DFT-r2SCAN run on magnesium tin tantalum oxide Mg₂SnTa₂O₉ (R3̄c), (101̄7) surface plane (remark: may be polar) finished: γ_surf = 1.36 J/m^2
r2SCAN+rVV10 run on AlGeTe (R3̄m) finished: cell volume per atom = 28.2 Å^3/atom
r2SCAN+rVV10 run on ZnGeTe₂ (P3m1) finished: crystallographic density Dx = 5.82 g/cm³, formation energy with respect to competing phases = 65 meV/atom, cohesive energy = 2.92 eV atom⁻¹
Boltzmann equation in r2SCAN+rVV10 run on calcium lead selenide CaPb₄Se₅ (I4/m), temperature: 300 finished: isotropic average of the lattice thermal conductivity tensor at 300 K (Boltzmann transport, r2SCAN meta-GGA) = 1.49 W/mK, smallest eigenvalue of the κL tensor at 300 K (r2SCAN-BTE) = 1.44 W/mK, κL,max/κL,min at 300 K (r2SCAN, BTE) = 1.11, r2SCAN BTE mode-averaged phonon linewidth normalized by frequency at 300 K = 6.02 %, fractional contribution of intermode tunnelling to κph at T = 300 K from the phonon Boltzmann equation in r2SCAN = 16.58 %